Calculated properties

When CH<sub>3</sub>CH* → CH<sub>3</sub>C* + H* on Co/Si-terminated CoSi(100) is calculated with optB88-vdW//rev-vdW-DF2 (remark: not checked against measurements), the reaction energy at infinite separation of the adsorbed species is 0.29 eV.